Computed values

FeCoSi (P3m1) was studied in r²SCAN+rVV10, where its formation energy equals -0.38 eV per atom.
Within r²SCAN+U+rVV10, tungsten(III) chloride (P6_3/mcm) is found to have a formation energy of -1.05 eV per atom.
ScRu2Si (Fm-3m) was studied in r²SCAN, where its formation energy equals -0.70 eV per atom.
PdIn2Te4 (I4/m) was studied in r²SCAN, where its formation energy equals -0.41 eV per atom.
SrCo3O6 (C2/m) was studied in r²SCAN+U, where its formation energy equals -1.62 eV per atom.
NaAlSiS4 (I-4) was studied in HSE06, where its formation energy equals -1.09 eV per atom.
Within PBE, FeCo2P (I-4) is found to have a formation energy of -0.38 eV per atom.
Within r²SCAN+rVV10, K2PtI6 (R-3) is found to have a formation energy of -0.87 eV per atom.
Within r²SCAN+rVV10, NiNbTe2 (Pmna) is found to have a formation energy of -0.49 eV per atom.
Within r²SCAN+U, lead manganese tungstate (R3m) is found to have a formation energy of -1.87 eV per atom.
Within r²SCAN, La5CAs3 (P6_3/mcm) (spin polarization neglected) is found to have a formation energy of -1.23 eV per atom.
Within HSE06, LuGaS2 (P6_3/mmc) is found to have a formation energy of -1.45 eV per atom.